Calculated properties

Within r2SCAN+rVV10, TlBa₂BiS₅ [Cmc2₁, orthorhombic] is found to have a mean Bader charge (Tl) of 0.88 e, a mean Bader charge (Ba) of 1.50 e, a mean Bader charge (Bi) of 1.33 e and a mean Bader charge (S) of -1.04 e.